DFT results

monoclinic Sr2SnF8 (space group C2/m) by DFT (r2SCAN) -> a-axis lattice constant 10.17 angstrom, b-axis lattice constant 7.662 angstrom, lattice parameter c 4.726 angstrom, calculated density 4.261 g/cm^3, mean nearest-neighbor separation 2.134 angstrom, β (conventional cell) 109.2 deg